First-principles data

RhMg$_2$Si (No. 194) / rev-vdW-DF2 (remark: doubtful: it includes the strain energy of another functional's geometry) / formation energy: -0.36 eV/atom
Sb2O3 (Pccn) / PBEsol / formation energy: -1.41 eV/atom; vs experiment: formation enthalpy = -708.6 kJ/mol, or -1.469 eV/atom (valentinite, 298.15 K)
SnSeTe (No. 12) / PBEsol / formation energy: -0.22 eV/atom
ZnMgHg$_2$Se$_4$ (No. 82) / HSE06 / formation energy: -0.72 eV/atom
pyrite-type CdSe$_2$ (No. 205) / WC (remark: doubtful: it includes the strain energy of another functional's geometry) / formation energy: -0.32 eV/atom
InAg$_6$SrBa (No. 156) / r2SCAN / formation energy: -0.22 eV/atom
CuIr$_4$RuW$_2$ (No. 156) / PBEsol / formation energy: -0.08 eV/atom
Sc2Zr3TiNb2C8 (C2/m) / PET-OMAD-S (machine-learned potential) / formation energy: -0.76 eV/atom
Ba3As (R-3m) / r2SCAN / formation energy: -0.77 eV/atom
SnFe$_5$ (No. 12) / PET-OMat-S (machine-learned potential) / formation energy: 0.04 eV/atom
HfZr2TiO8 (C222) / PBEsol / formation energy: -3.43 eV/atom
In$_2$Au$_4$MgCa (No. 166) / r2SCAN / formation energy: -0.53 eV/atom
W$_2$NbS$_3$TeSe$_2$ (No. 8) / r2SCAN+D3(BJ) / formation energy: -0.82 eV/atom
HgCd$_2$Te$_3$ (No. 31) / PBEsol / formation energy: -0.30 eV/atom
Al$_2$In$_3$N$_2$P$_3$ (No. 160) / rMS-RPBEl (remark: doubtful: it includes the strain energy of another functional's geometry) / formation energy: -0.17 eV/atom
HfPd2Si2 (I4/mmm) / vdW-DF3-opt1 (remark: doubtful: it includes the strain energy of another functional's geometry) / formation energy: -0.69 eV/atom